Simulation summary

We ran LDA on CaCu2O3 (Pmmn, no. 59) (remark: doubtful: it includes the strain energy of another functional's geometry) and found that its energy of formation is -1.63 eV/atom. We ran MACE-MPA-0 (machine-learned potential) on AlInB4N2Sb4 (Cm, no. 8) and found that its shear modulus (Hill average) is 31.80 GPa, its Young's modulus (Hill average) is 83.26 GPa, its highest zone-centre vibration of the computed cell is 660.7 cm⁻¹, its energy of mixing from AlB2NSb2 and InB2NSb2 in the P3m1 structure is -5.894 meV/atom, its Poisson's ratio (Hill average) is 0.309 and its longitudinal speed of sound in a polycrystal is 4.560 km/s.